DFT results

Calculations on the O atom (of those within 4 Å) whose 1s level changes most at an O vacancy (charge +2) in amorphous InZnO_x (In/Zn = 2/1) with r²SCAN ΔSCF (remark: not checked against measurements; a learned potential made the glass; some sites aren't minima in HSE06; some sites include a lasting rearrangement of the glass) yield a 1-sigma scatter of the oxygen 1s core-electron binding energy shift (ΔCEBE) across 35 sites of 0.38 eV. Calculations on a hydroxyl's O at an O vacancy holding two H (charge +2) in amorphous InZnO_x (In/Zn = 5/1) with HSE06 ΔSCF on r²SCAN geometries (remark: a learned potential made the glass; some sites include a lasting rearrangement of the glass) yield a 1-sigma scatter of the oxygen 1s core-electron binding energy shift (ΔCEBE) across 7 sites of 0.27 eV. Calculations on the O atom (of those within 4 Å) whose 1s level changes most at an O vacancy holding one H (charge +1) in amorphous In-Ga-Zn oxide (In:Ga:Zn = 1:2:1) with LAK ΔSCF on r²SCAN geometries (remark: not checked against measurements; a learned potential made the glass; some sites include a lasting rearrangement of the glass) yield a 1-sigma scatter of the oxygen 1s core-electron binding energy shift (ΔCEBE) across 24 sites of 0.47 eV. Calculations on the O atom (of those within 4 Å) whose 1s level changes most at interstitial H (charge -1) in amorphous In-Ga-Zn oxide (In:Ga:Zn = 3:1:2) with LAK ΔSCF on r²SCAN geometries (remark: not checked against measurements; a learned potential made the glass; some sites aren't minima in HSE06; some sites include a lasting rearrangement of the glass; most sites probably have a lower form) yield a 1-sigma scatter of the oxygen 1s core-electron binding energy shift (ΔCEBE) across 28 sites of 0.34 eV.